First-principles data

We ran r2SCAN with semicore states on a Zn atom (bonded to 5 O at 1.92 to 2.26 Å) in gallium zinc oxide (amorphous, 2 Ga per 1 Zn) (defect-free, quenched sample 6) (remark: such values missed their lab check; a learned potential made the glass) and found that its ⁶⁷Zn quadrupole coupling constant (C_Q) is -23.3 MHz.
We ran HSE06 on r2SCAN geometries on a Zn atom (neighbours O at 1.90, 1.92, 1.96 and 2.38 Å; nearest metal Zn at 2.58 Å; 2.24 Å from the defect) at an O vacancy (charge +2; the missing O was bonded to 4 Zn; nearest metals Zn at 1.6 Å, Zn at 1.9 Å, Zn at 2.2 Å, Zn at 2.5 Å and Zn at 3.1 Å) in gallium zinc oxide (amorphous, 1 Ga per 5 Zn) (remark: such values missed their lab check; a learned potential made the glass; includes a lasting rearrangement of the glass) and found that its ⁶⁷Zn quadrupole coupling constant (C_Q) is 44.1 MHz and its η (EFG) is 0.40.
When a Zn atom (bonded to 4 O; to 5 O without the defect; 2.74 Å from the defect) at interstitial H (charge -1; as a hydroxyl; nearest metals Ga at 2.3 Å, In at 2.7 Å, Zn at 2.7 Å, In at 2.9 Å and In at 3.0 Å) in amorphous In-Ga-Zn oxide (In:Ga:Zn = 2:1:3) is calculated with LAK on r2SCAN geometries (remark: such values missed their lab check; a learned potential made the glass; the structure isn't a minimum in HSE06; it may ionize in a larger cell; metals trap two of the electrons, and in HSE06 such forms are almost never as stable as charge +1), the ⁶⁷Zn quadrupole coupling constant (C_Q) is -8.3 MHz.
We ran HSE06 on r2SCAN geometries on a Zn atom (bonded to 4 O; 3.89 Å from the defect) at an O vacancy holding one H (charge +1; as H on metal; the missing O was bonded to 1 Ga and 3 Zn; nearest metals Zn at 1.7 Å, Zn at 2.0 Å, Ga at 2.1 Å, Zn at 2.9 Å and Ga at 3.4 Å) in gallium zinc oxide (amorphous, 1 Ga per 1 Zn) (remark: such values missed their lab check; a learned potential made the glass) and found that its ⁶⁷Zn quadrupole coupling constant (C_Q) is 24.2 MHz.
We ran r2SCAN with semicore states on a Zn atom (bonded to 5 O at 2.03 to 2.28 Å) in indium zinc oxide (amorphous, 1 In per 5 Zn) (defect-free, quenched sample 5) (remark: such values missed their lab check; a learned potential made the glass) and found that its ⁶⁷Zn quadrupole coupling constant (C_Q) is 19.2 MHz.
When a Zn atom (bonded to 5 O; 2.35 Å from the defect) at interstitial H (charge -1; as a hydroxyl; nearest metals Zn at 2.2 Å, Zn at 2.4 Å, Zn at 2.4 Å, Zn at 2.4 Å and Zn at 2.7 Å) in gallium zinc oxide (amorphous, 1 Ga per 2 Zn) is calculated with r²SCAN (remark: such values missed their lab check; a learned potential made the glass; metals trap two of the electrons, and in HSE06 such forms are almost never as stable as charge +1; includes a lasting rearrangement of the glass), the ⁶⁷Zn quadrupole coupling constant (C_Q) is -16.9 MHz and the η (EFG) is 0.53.
When a Zn atom (bonded to 4 O; 3.69 Å from the defect) at an O vacancy with one H 2.9 Å away (charge -1; as H on metal; the missing O was bonded to 1 Ga and 3 Zn; the metals nearest to the vacant site are Zn at 1.7 Å, Ga at 1.7 Å, Zn at 1.7 Å, Zn at 2.6 Å and Zn at 2.9 Å) in In-Ga-Zn oxide (amorphous, 1:3:6 metal atomic ratio) is calculated with r²SCAN (remark: such values missed their lab check; a learned potential made the glass; metals trap two of the electrons, and in HSE06 such forms are almost never as stable as charge +1), the ⁶⁷Zn quadrupole coupling constant (C_Q) is -20.3 MHz and the η (EFG) is 0.85.
We ran LAK on r2SCAN geometries on a Zn atom (bonded to 5 O at 1.89 to 2.44 Å) in amorphous Ga-Zn oxide (Ga:Zn = 5:1) (defect-free, quenched sample 3) (remark: such values missed their lab check; a learned potential made the glass) and found that its ⁶⁷Zn quadrupole coupling constant (C_Q) is -28.5 MHz.
When a Zn atom (bonded to 4 O; 2.09 Å from the defect) at an O vacancy (charge +2; the missing O was bonded to 3 In and 1 Zn; nearest metals Zn at 2.1 Å, In at 2.3 Å, In at 2.4 Å, In at 2.6 Å and Ga at 3.8 Å) in In-Ga-Zn oxide (amorphous, 3:1:1 metal atomic ratio) is calculated with LAK on r2SCAN geometries (remark: such values missed their lab check; a learned potential made the glass), the ⁶⁷Zn quadrupole coupling constant (C_Q) is -28.4 MHz.
When a Zn atom (bonded to 5 O at 2.00 to 2.28 Å) in In-Ga-Zn oxide (amorphous, 3:2:1 metal atomic ratio) (defect-free, quenched sample 5) is calculated with r2SCAN with semicore states (remark: such values missed their lab check; a learned potential made the glass), the ⁶⁷Zn quadrupole coupling constant (C_Q) is 23.6 MHz.
We ran r²SCAN on a Zn atom (bonded to 5 O; to 4 O without the defect; 3.45 Å from the defect) at an O vacancy holding one H (charge -1; as H on metal; the missing O was bonded to 2 In and 2 Zn; nearest metals In at 1.9 Å, Zn at 2.1 Å, Zn at 2.1 Å, In at 2.2 Å and Zn at 3.5 Å) in indium zinc oxide (amorphous, 1 In per 2 Zn) (remark: such values missed their lab check; a learned potential made the glass; it may ionize in a larger cell; metals trap two of the electrons, and in HSE06 such forms are almost never as stable as charge +1) and found that its ⁶⁷Zn quadrupole coupling constant (C_Q) is -17.7 MHz and its η (EFG) is 0.55.
We ran LAK on r2SCAN geometries on a Zn atom (bonded to 4 O at 1.90 to 2.15 Å) in In-Ga-Zn oxide (amorphous, 2:3:1 metal atomic ratio) (defect-free, quenched sample 8) (remark: such values missed their lab check; a learned potential made the glass) and found that its ⁶⁷Zn quadrupole coupling constant (C_Q) is 32.1 MHz.
We ran r²SCAN on a Zn atom (bonded to 4 O; 2.24 Å from the defect) at an O vacancy with one H 2.7 Å away (charge -1; as H on metal; the missing O was bonded to 1 In and 3 Zn; the metals nearest to the vacant site are Zn at 1.6 Å, Zn at 1.8 Å, In at 2.0 Å, Zn at 2.2 Å and Zn at 3.1 Å) in In-Ga-Zn oxide (amorphous, 5:1:6 metal atomic ratio) (remark: such values missed their lab check; a learned potential made the glass; it may ionize in a larger cell; metals trap two of the electrons, and in HSE06 such forms are almost never as stable as charge +1) and found that its ⁶⁷Zn quadrupole coupling constant (C_Q) is -28.3 MHz and its η (EFG) is 0.62.
When a Zn atom (bonded to 5 O; to 4 O without the defect; 2.48 Å from the defect) at interstitial H (charge +1; as a hydroxyl; nearest metals Zn at 2.5 Å, In at 2.8 Å, In at 2.9 Å, In at 3.0 Å and In at 3.0 Å) in amorphous In-Ga-Zn oxide (In:Ga:Zn = 10:1:1) is calculated with r²SCAN (remark: such values missed their lab check; a learned potential made the glass; the structure isn't a minimum in HSE06; includes a lasting rearrangement of the glass; the sign means little, as η is near 1), the ⁶⁷Zn quadrupole coupling constant (C_Q) is 17.0 MHz and the η (EFG) is 0.98.
When a Zn atom (bonded to 4 O; 2.71 Å from the defect) at an O vacancy with one H 2.2 Å away (charge -1; as H on metal; the missing O was bonded to 1 Ga and 2 Zn; the metals nearest to the vacant site are Zn at 1.6 Å, Ga at 1.7 Å, Zn at 1.7 Å, Zn at 2.7 Å and Zn at 3.3 Å) in amorphous InGaZnO4 is calculated with HSE06 on r2SCAN geometries (remark: such values missed their lab check; a learned potential made the glass; it may ionize in a larger cell; metals trap two of the electrons, and in HSE06 such forms are almost never as stable as charge +1), the ⁶⁷Zn quadrupole coupling constant (C_Q) is 13.0 MHz.
When a Zn atom (bonded to 4 O at 1.90 to 2.03 Å) (the 4th highest in coupling of 4 such) in amorphous In-Zn oxide (In:Zn = 1:3) (defect-free, quenched sample 5) is calculated with r2SCAN with semicore states (remark: such values missed their lab check; a learned potential made the glass), the ⁶⁷Zn quadrupole coupling constant (C_Q) is -23.5 MHz.